Simulation summary

According to r²SCAN, an O atom (bonded to 3 In and 1 Zn; 3.04 Å from the defect) at an O vacancy (charge +2; the missing O was bonded to 1 In and 2 Zn; nearest metals In at 2.4 Å, Zn at 2.4 Å, Zn at 2.7 Å, In at 3.6 Å and In at 3.7 Å) in a-InZnO (In:Zn = 5:1) (remark: not checked against measurements; a learned potential made the glass; without the cell's charged background, about 0.2 eV higher per unit of positive charge; with the core hole its sign may differ) has an initial-state ΔBE(O 1s) vs. the O mean in the defect-free film of 0.64 eV and a defect-induced initial-state shift in the O 1s binding energy of the same atom of 0.62 eV.
According to r²SCAN, an O atom (bonded to 1 Ga and 2 Zn; 3.22 Å from the defect) at an O vacancy holding one H (charge -1; as H on metal; the missing O was bonded to 1 In, 1 Ga and 1 Zn; nearest metals In at 1.5 Å, Ga at 1.7 Å, Zn at 1.9 Å, Zn at 3.4 Å and Zn at 3.4 Å) in amorphous InGaZnO4 with a low mass density of 5.24 g cm⁻³ (remark: not checked against measurements; a learned potential made the glass; metals trap two of the electrons, and in HSE06 such forms are almost never as stable as charge +1; without the cell's charged background, about 0.2 eV higher per unit of positive charge; with the core hole its sign may differ) has an initial-state ΔBE(O 1s) vs. the O mean in the defect-free film of -0.46 eV and a defect-induced initial-state shift in the O 1s binding energy of the same atom of -0.09 eV.
According to r²SCAN, an O atom (bonded to 1 Ga and 2 Zn; to 1 Ga and 3 Zn without the defect; 3.82 Å from the defect) at interstitial H (charge +1; as a hydroxyl; nearest metals Zn at 2.3 Å, Zn at 2.4 Å, Zn at 2.5 Å, Zn at 2.7 Å and Zn at 2.7 Å) in a-GaZnO (Ga:Zn = 1:5) (remark: not checked against measurements; a learned potential made the glass; includes a lasting rearrangement of the glass; without the cell's charged background, about 0.2 eV higher per unit of positive charge; with the core hole its sign may differ) has an initial-state ΔBE(O 1s) vs. the O mean in the defect-free film of -0.15 eV and a defect-induced initial-state shift in the O 1s binding energy of the same atom of -0.17 eV.
According to r²SCAN, an O atom (bonded to 1 Ga and 3 Zn; 2.81 Å from the defect) at interstitial H (charge -1; as H on metal; nearest metals Ga at 1.5 Å, Ga at 2.3 Å, Zn at 2.5 Å, Zn at 3.0 Å and Ga at 3.1 Å) in amorphous In-Ga-Zn oxide (In:Ga:Zn = 1:1:4) (remark: not checked against measurements; a learned potential made the glass; usually not the lowest form at this charge; without the cell's charged background, about 0.2 eV higher per unit of positive charge; with the core hole its sign may differ) has an initial-state ΔBE(O 1s) vs. the O mean in the defect-free film of 0.11 eV and a defect-induced initial-state shift in the O 1s binding energy of the same atom of -0.18 eV.
According to r²SCAN, an O atom (bonded to 1 In, 1 Ga and 2 Zn; 3.30 Å from the defect) at an O vacancy (charge 0; the missing O was bonded to 3 In and 1 Zn; nearest metals In at 1.8 Å, Zn at 1.8 Å, In at 2.5 Å, In at 3.1 Å and Zn at 3.6 Å) in non-crystalline In–Ga–Zn oxide with [In]:[Ga]:[Zn] = 4:2:3 (remark: not checked against measurements; a learned potential made the glass; with the core hole its sign may differ) has an initial-state ΔBE(O 1s) vs. the O mean in the defect-free film of 0.28 eV and a defect-induced initial-state shift in the O 1s binding energy of the same atom of -0.10 eV.
At the r²SCAN level, an O atom (bonded to 2 In and 1 Ga; 2.98 Å from the defect) at an O vacancy holding one H (charge +1; as H on metal; the missing O was bonded to 2 In and 2 Ga; nearest metals In at 2.2 Å, Ga at 2.4 Å, Ga at 2.4 Å, In at 2.8 Å and Ga at 3.4 Å) in a-InGaO (In:Ga = 1:1) (remark: not checked against measurements; a learned potential made the glass; without the cell's charged background, about 0.2 eV higher per unit of positive charge; with the core hole its sign may differ) shows an initial-state ΔBE(O 1s) vs. the O mean in the defect-free film of 0.08 eV and a defect-induced initial-state shift in the O 1s binding energy of the same atom of -0.02 eV.
At the r²SCAN level, an O atom (bonded to 4 In; 3.32 Å from the defect) at an O vacancy holding one H (charge +1; as H on metal; the missing O was bonded to 4 In; nearest metals In at 2.0 Å, In at 2.1 Å, In at 2.4 Å, In at 2.4 Å and In at 3.7 Å) in amorphous In2O3 (remark: not checked against measurements; a learned potential made the glass; without the cell's charged background, about 0.2 eV higher per unit of positive charge; with the core hole its sign may differ) shows an initial-state ΔBE(O 1s) vs. the O mean in the defect-free film of 0.56 eV and a defect-induced initial-state shift in the O 1s binding energy of the same atom of -0.01 eV.
According to r²SCAN, an O atom (bonded to 2 In and 2 Zn; 3.76 Å from the defect) at interstitial H (charge +1; as a hydroxyl; nearest metals Zn at 2.6 Å, In at 2.7 Å, In at 2.7 Å, In at 2.9 Å and Zn at 2.9 Å) in amorphous In-Ga-Zn oxide (In:Ga:Zn = 5:1:6) (remark: not checked against measurements; a learned potential made the glass; without the cell's charged background, about 0.2 eV higher per unit of positive charge; with the core hole its sign may differ) has an initial-state ΔBE(O 1s) vs. the O mean in the defect-free film of -0.27 eV and a defect-induced initial-state shift in the O 1s binding energy of the same atom of -0.08 eV.
At the r²SCAN level, an O atom (bonded to 1 In and 2 Ga; 3.80 Å from the defect) at interstitial H (charge -1; as a hydroxyl; nearest metals Ga at 2.3 Å, In at 2.7 Å, Ga at 2.9 Å, In at 2.9 Å and Ga at 2.9 Å) in non-crystalline In–Ga–Zn oxide with [In]:[Ga]:[Zn] = 2:2:1 (remark: not checked against measurements; a learned potential made the glass; metals trap two of the electrons, and in HSE06 such forms are almost never as stable as charge +1; without the cell's charged background, about 0.2 eV higher per unit of positive charge; with the core hole its sign may differ) shows an initial-state ΔBE(O 1s) vs. the O mean in the defect-free film of -0.06 eV and a defect-induced initial-state shift in the O 1s binding energy of the same atom of 0.08 eV.
At the r²SCAN level, an O atom (bonded to 1 Ga and 3 Zn; 3.42 Å from the defect) at an O vacancy (charge 0; the missing O was bonded to 1 In and 2 Zn; nearest metals In at 1.2 Å, Zn at 2.3 Å, Zn at 2.4 Å, In at 3.0 Å and Zn at 3.1 Å) in non-crystalline In–Ga–Zn oxide with [In]:[Ga]:[Zn] = 2:1:3 (remark: not checked against measurements; a learned potential made the glass; includes a lasting rearrangement of the glass; with the core hole its sign may differ) shows an initial-state ΔBE(O 1s) vs. the O mean in the defect-free film of 0.36 eV and a defect-induced initial-state shift in the O 1s binding energy of the same atom of 0.31 eV.
According to r²SCAN, an O atom (bonded to 1 In, 1 Ga and 2 Zn; 2.97 Å from the defect) at an O vacancy (charge 0; the missing O was bonded to 1 Ga and 3 Zn; nearest metals Zn at 1.4 Å, Ga at 1.6 Å, Zn at 2.0 Å, Zn at 2.0 Å and Ga at 3.1 Å) in non-crystalline In–Ga–Zn oxide with [In]:[Ga]:[Zn] = 1:3:2 (remark: not checked against measurements; a learned potential made the glass; with the core hole its sign may differ) has an initial-state ΔBE(O 1s) vs. the O mean in the defect-free film of -0.05 eV and a defect-induced initial-state shift in the O 1s binding energy of the same atom of 0.13 eV.
At the r²SCAN level, an O atom (of a hydroxyl; neighbours In at 2.11 Å (which has 5 O), In at 2.25 Å (5 O), In at 2.31 Å (6 O); H at 0.989 Å; 0.99 Å from the defect) at interstitial H (charge +1; as a hydroxyl; nearest metals In at 2.5 Å, In at 2.6 Å, Ga at 2.6 Å, In at 2.6 Å and In at 2.7 Å) in a-InGaO (In:Ga = 2:1) (remark: not checked against measurements; a learned potential made the glass; without the cell's charged background, about 0.2 eV higher per unit of positive charge; with the core hole its sign may differ) shows an initial-state ΔBE(O 1s) vs. the O mean in the defect-free film of 1.32 eV and a defect-induced initial-state shift in the O 1s binding energy of the same atom of 1.77 eV.
At the r²SCAN level, an O atom (bonded to 2 Ga and 1 Zn; 3.41 Å from the defect) at an O vacancy (charge 0; the missing O was bonded to 2 Ga and 2 Zn; nearest metals Zn at 1.6 Å, Ga at 1.6 Å, Zn at 2.2 Å, Ga at 2.3 Å and Ga at 3.2 Å) in a-GaZnO (Ga:Zn = 5:1) (remark: not checked against measurements; a learned potential made the glass; with the core hole its sign may differ) shows an initial-state ΔBE(O 1s) vs. the O mean in the defect-free film of -0.70 eV and a defect-induced initial-state shift in the O 1s binding energy of the same atom of 0.19 eV.
According to r²SCAN, an O atom (bonded to 2 In, 1 Ga and 1 Zn; 4.00 Å from the defect) at interstitial H (charge +1; as a hydroxyl; nearest metals In at 2.6 Å, In at 2.7 Å, Zn at 2.7 Å, Zn at 2.8 Å and Zn at 3.0 Å) in amorphous In-Ga-Zn oxide (In:Ga:Zn = 2:1:2) (remark: not checked against measurements; a learned potential made the glass; without the cell's charged background, about 0.2 eV higher per unit of positive charge; with the core hole its sign may differ) has an initial-state ΔBE(O 1s) vs. the O mean in the defect-free film of 0.66 eV and a defect-induced initial-state shift in the O 1s binding energy of the same atom of 0.20 eV.
At the r²SCAN level, an O atom (bonded to 3 Ga; to 3 Ga and 1 Zn without the defect; 3.04 Å from the defect) at an O vacancy holding one H (charge +1; as H on metal; the missing O was bonded to 1 In and 2 Ga; nearest metals Ga at 1.9 Å, In at 2.5 Å, Ga at 2.9 Å, Ga at 2.9 Å and Ga at 3.3 Å) in non-crystalline In–Ga–Zn oxide with [In]:[Ga]:[Zn] = 1:4:1 (remark: not checked against measurements; a learned potential made the glass; without the cell's charged background, about 0.2 eV higher per unit of positive charge; with the core hole its sign may differ) shows an initial-state ΔBE(O 1s) vs. the O mean in the defect-free film of 0.42 eV and a defect-induced initial-state shift in the O 1s binding energy of the same atom of 0.01 eV.
At the r²SCAN level, an O atom (bonded to 2 Ga and 2 Zn; 3.93 Å from the defect) at interstitial H (charge -1; as a hydroxyl; nearest metals Zn at 2.5 Å, Ga at 2.6 Å, Zn at 2.6 Å, Zn at 2.6 Å and Zn at 2.6 Å) in amorphous Ga-Zn oxide (Ga:Zn = 1:1) (remark: not checked against measurements; a learned potential made the glass; it may ionize in a larger cell; metals trap two of the electrons, and in HSE06 such forms are almost never as stable as charge +1; includes a lasting rearrangement of the glass; without the cell's charged background, about 0.2 eV higher per unit of positive charge; with the core hole its sign may differ) shows an initial-state ΔBE(O 1s) vs. the O mean in the defect-free film of 0.68 eV and a defect-induced initial-state shift in the O 1s binding energy of the same atom of 0.08 eV.
At the r²SCAN level, an O atom (bonded to 1 Ga and 3 Zn; 2.61 Å from the defect) at interstitial H (charge -1; as H on metal; nearest metals Zn at 1.6 Å, Zn at 1.7 Å, Ga at 2.3 Å, Zn at 2.8 Å and In at 3.1 Å) in non-crystalline In–Ga–Zn oxide with [In]:[Ga]:[Zn] = 1:3:6 (remark: not checked against measurements; a learned potential made the glass; usually not the lowest form at this charge; without the cell's charged background, about 0.2 eV higher per unit of positive charge; with the core hole its sign may differ) shows an initial-state ΔBE(O 1s) vs. the O mean in the defect-free film of -0.27 eV and a defect-induced initial-state shift in the O 1s binding energy of the same atom of -0.32 eV.
According to r²SCAN, an O atom (bonded to 3 In; 3.07 Å from the defect) at an O vacancy holding one H (charge +1; as H on metal; the missing O was bonded to 3 In; nearest metals In at 2.1 Å, In at 2.2 Å, In at 2.3 Å, In at 3.5 Å and In at 3.8 Å) in non-crystalline In–Ga–Zn oxide with [In]:[Ga]:[Zn] = 10:1:1 (remark: not checked against measurements; a learned potential made the glass; without the cell's charged background, about 0.2 eV higher per unit of positive charge; with the core hole its sign may differ) has an initial-state ΔBE(O 1s) vs. the O mean in the defect-free film of 0.13 eV and a defect-induced initial-state shift in the O 1s binding energy of the same atom of 0.11 eV.
At the r²SCAN level, an O atom (bonded to 2 In and 2 Zn; 3.62 Å from the defect) at an O vacancy holding one H (charge -1; as H on metal; the missing O was bonded to 2 In and 2 Zn; nearest metals Zn at 1.5 Å, In at 2.1 Å, In at 2.2 Å, Zn at 2.4 Å and In at 3.4 Å) in non-crystalline In–Ga–Zn oxide with [In]:[Ga]:[Zn] = 2:1:1 (remark: not checked against measurements; a learned potential made the glass; it may ionize in a larger cell; metals trap two of the electrons, and in HSE06 such forms are almost never as stable as charge +1; without the cell's charged background, about 0.2 eV higher per unit of positive charge; with the core hole its sign may differ) shows an initial-state ΔBE(O 1s) vs. the O mean in the defect-free film of -0.22 eV and a defect-induced initial-state shift in the O 1s binding energy of the same atom of -0.31 eV.
At the r²SCAN level, an O atom (bonded to 2 In and 2 Zn; 2.28 Å from the defect) at an O vacancy (charge +2; the missing O was bonded to 1 In, 1 Ga and 2 Zn; nearest metals Zn at 2.0 Å, Zn at 2.3 Å, In at 2.6 Å, Ga at 2.9 Å and Ga at 3.2 Å) in non-crystalline In–Ga–Zn oxide with [In]:[Ga]:[Zn] = 5:1:3 (remark: not checked against measurements; a learned potential made the glass; includes a lasting rearrangement of the glass; without the cell's charged background, about 0.2 eV higher per unit of positive charge; with the core hole its sign may differ) shows an initial-state ΔBE(O 1s) vs. the O mean in the defect-free film of 0.30 eV and a defect-induced initial-state shift in the O 1s binding energy of the same atom of 0.61 eV.
According to r²SCAN, an O atom (bonded to 3 Ga; 3.19 Å from the defect) at interstitial H (charge -1; as a hydroxyl; nearest metals Ga at 2.5 Å, Ga at 2.5 Å, Zn at 2.9 Å, Ga at 3.0 Å and Ga at 3.2 Å) in a-GaZnO (Ga:Zn = 2:1) (remark: not checked against measurements; a learned potential made the glass; metals trap two of the electrons, and in HSE06 such forms are almost never as stable as charge +1; includes a lasting rearrangement of the glass; without the cell's charged background, about 0.2 eV higher per unit of positive charge; with the core hole its sign may differ) has an initial-state ΔBE(O 1s) vs. the O mean in the defect-free film of 0.17 eV and a defect-induced initial-state shift in the O 1s binding energy of the same atom of 0.10 eV.
At the r²SCAN level, an O atom (bonded to 2 In and 1 Zn; 2.76 Å from the defect) at an O vacancy (charge 0; the missing O was bonded to 2 In and 2 Zn; nearest metals In at 1.8 Å, Zn at 2.0 Å, Zn at 2.1 Å, In at 2.4 Å and Zn at 3.2 Å) in amorphous In-Ga-Zn oxide (In:Ga:Zn = 3:1:1) (remark: not checked against measurements; a learned potential made the glass; with the core hole its sign may differ) shows an initial-state ΔBE(O 1s) vs. the O mean in the defect-free film of -0.40 eV and a defect-induced initial-state shift in the O 1s binding energy of the same atom of 0.14 eV.
At the r²SCAN level, an O atom (bonded to 2 Ga and 1 Zn; 2.60 Å from the defect) at interstitial H (charge -1; as H on metal; nearest metals Zn at 1.7 Å, Zn at 1.8 Å, Ga at 2.2 Å, Zn at 2.9 Å and Zn at 3.1 Å) in non-crystalline In–Ga–Zn oxide with [In]:[Ga]:[Zn] = 1:1:2 (remark: not checked against measurements; a learned potential made the glass; usually not the lowest form at this charge; includes a lasting rearrangement of the glass; without the cell's charged background, about 0.2 eV higher per unit of positive charge; with the core hole its sign may differ) shows an initial-state ΔBE(O 1s) vs. the O mean in the defect-free film of -0.46 eV and a defect-induced initial-state shift in the O 1s binding energy of the same atom of 0.03 eV.
According to r²SCAN, an O atom (bonded to 2 In and 2 Zn; 2.89 Å from the defect) at an O vacancy (charge 0; the missing O was bonded to 1 In and 3 Zn; nearest metals Zn at 1.4 Å, Zn at 1.8 Å, Zn at 1.9 Å, In at 2.3 Å and Zn at 3.0 Å) in a-InZnO (In:Zn = 1:1) (remark: not checked against measurements; a learned potential made the glass; with the core hole its sign may differ) has an initial-state ΔBE(O 1s) vs. the O mean in the defect-free film of 0.08 eV and a defect-induced initial-state shift in the O 1s binding energy of the same atom of 0.11 eV.
At the r²SCAN level, an O atom (bonded to 1 In and 4 Zn; 3.07 Å from the defect) at an O vacancy (charge +2; the missing O was bonded to 3 In and 1 Zn; nearest metals Zn at 1.7 Å, In at 2.6 Å, In at 2.7 Å, In at 2.8 Å and Zn at 3.2 Å) in amorphous In-Zn oxide (In:Zn = 1:3) (remark: not checked against measurements; a learned potential made the glass; includes a lasting rearrangement of the glass; without the cell's charged background, about 0.2 eV higher per unit of positive charge; with the core hole its sign may differ) shows an initial-state ΔBE(O 1s) vs. the O mean in the defect-free film of -0.04 eV and a defect-induced initial-state shift in the O 1s binding energy of the same atom of 0.10 eV.
At the r²SCAN level, an O atom (bonded to 2 In and 1 Ga; to 1 In, 1 Ga and 2 Zn without the defect; 2.12 Å from the defect) at an O vacancy holding two H (charge +2; as one H on metal and a hydroxyl; the missing O was bonded to 1 In, 1 Ga and 2 Zn; nearest metals Zn at 1.7 Å, Ga at 2.0 Å, Zn at 2.1 Å, In at 3.0 Å and Ga at 3.4 Å) in amorphous In-Ga-Zn oxide (In:Ga:Zn = 3:1:2) (remark: not checked against measurements; a learned potential made the glass; includes a lasting rearrangement of the glass; without the cell's charged background, about 0.2 eV higher per unit of positive charge; with the core hole its sign may differ) shows an initial-state ΔBE(O 1s) vs. the O mean in the defect-free film of -0.33 eV and a defect-induced initial-state shift in the O 1s binding energy of the same atom of -0.19 eV.
At the r²SCAN level, an O atom (bonded to 1 In and 3 Zn; 3.47 Å from the defect) at interstitial H (charge -1; as a hydroxyl; nearest metals Zn at 2.3 Å, Zn at 2.3 Å, Zn at 2.6 Å, Zn at 2.7 Å and Zn at 2.9 Å) in a-InZnO (In:Zn = 1:5) (remark: not checked against measurements; a learned potential made the glass; it may ionize in a larger cell; metals trap two of the electrons, and in HSE06 such forms are almost never as stable as charge +1; without the cell's charged background, about 0.2 eV higher per unit of positive charge; with the core hole its sign may differ) shows an initial-state ΔBE(O 1s) vs. the O mean in the defect-free film of -0.19 eV and a defect-induced initial-state shift in the O 1s binding energy of the same atom of 0.06 eV.
At the r²SCAN level, an O atom (bonded to 2 In and 1 Ga; 3.97 Å from the defect) at interstitial H (charge +1; as a hydroxyl; nearest metals Ga at 2.4 Å, In at 2.6 Å, In at 2.9 Å, In at 2.9 Å and In at 3.1 Å) in non-crystalline In–Ga–Zn oxide with [In]:[Ga]:[Zn] = 3:2:1 (remark: not checked against measurements; a learned potential made the glass; includes a lasting rearrangement of the glass; without the cell's charged background, about 0.2 eV higher per unit of positive charge; with the core hole its sign may differ) shows an initial-state ΔBE(O 1s) vs. the O mean in the defect-free film of 0.17 eV and a defect-induced initial-state shift in the O 1s binding energy of the same atom of 0.04 eV.
According to r²SCAN, an O atom (bonded to 2 Ga and 1 Zn; 2.38 Å from the defect) at an O vacancy (charge +2; the missing O was bonded to 4 Zn; nearest metals Zn at 2.2 Å, Zn at 2.6 Å, Zn at 3.0 Å, Ga at 3.1 Å and Zn at 3.2 Å) in a-GaZnO (Ga:Zn = 1:2) (remark: not checked against measurements; a learned potential made the glass; without the cell's charged background, about 0.2 eV higher per unit of positive charge; with the core hole its sign may differ) has an initial-state ΔBE(O 1s) vs. the O mean in the defect-free film of 0.62 eV and a defect-induced initial-state shift in the O 1s binding energy of the same atom of 0.09 eV.
According to r²SCAN, an O atom (bonded to 3 Ga; 3.21 Å from the defect) at interstitial H (charge -1; as a hydroxyl; nearest metals Ga at 2.5 Å, In at 2.6 Å, Ga at 2.6 Å, In at 2.8 Å and Ga at 2.9 Å) in amorphous In-Ga oxide (In:Ga = 1:2) (remark: not checked against measurements; a learned potential made the glass; metals trap two of the electrons, and in HSE06 such forms are almost never as stable as charge +1; includes a lasting rearrangement of the glass; without the cell's charged background, about 0.2 eV higher per unit of positive charge; with the core hole its sign may differ) has an initial-state ΔBE(O 1s) vs. the O mean in the defect-free film of 0.24 eV and a defect-induced initial-state shift in the O 1s binding energy of the same atom of -0.63 eV.
At the r²SCAN level, an O atom (neighbours In at 2.09 Å (which has 6 O), In at 2.09 Å (6 O), In at 2.19 Å (6 O); 2.58 Å from the defect) at interstitial H (charge -1; as H on metal; nearest metals Ga at 1.5 Å, In at 2.3 Å, In at 2.5 Å, In at 3.3 Å and Ga at 3.4 Å) in a-InGaO (In:Ga = 3:1) (remark: not checked against measurements; a learned potential made the glass; usually not the lowest form at this charge; includes a lasting rearrangement of the glass; without the cell's charged background, about 0.2 eV higher per unit of positive charge; with the core hole its sign may differ) shows an initial-state ΔBE(O 1s) vs. the O mean in the defect-free film of -0.74 eV and a defect-induced initial-state shift in the O 1s binding energy of the same atom of -0.50 eV.